First-principles data

CdPbSSe (space group P3m1), on the lattice of CdHgSSe
functional: DFT-PBEsol
calculated band gap: 0.34 eV

AlN (aluminum nitride) (space group No. 225)
functional: DFT-HSE06
calculated band gap: 6.14 eV
measured: AlN (P63mc): band gap 6.28 eV

CaMgBiI (space group R-3m)
functional: DFT (LDA)
calculated band gap: 1.25 eV

intermetallic NbAl (space group No. 62)
functional: r2SCAN-L
calculated band gap: 0.00 eV

antifluorite sodium selenide
functional: rVV10
calculated band gap: 1.90 eV

Ba2HgO3 (space group R-3m)
functional: mTASK
calculated band gap: 3.58 eV

YScIn2N4 (space group R-3m), +0.8% uniaxial strain along [0001]
functional: DFT-HSE06
calculated band gap: 3.06 eV

KAlC2O6 (space group No. 148)
functional: DFT-HSE06
calculated band gap: 6.77 eV